Calculated properties

Within r2SCAN+U, the (100) surface of MnNbO4 in C2/m (ending in O over Nb) is found to have a change in distance of the outermost O atoms from the slab midplane on relaxation of -0.34 Å.